Calculated properties

the product complex of the gas-phase ligand exchange Co(tmeda)Cl2 + Al(CH3)3 → Co(tmeda)(CH3)Cl + Al(CH3)2Cl (quartet; tmeda: tetramethylethylenediamine) was studied in ωB97X-D3(BJ), where its Al–Cl separation for the bond created by the reaction equals 2.20 Å and its Mayer bond order of the Al–Cl bond formed in the reaction equals 0.82.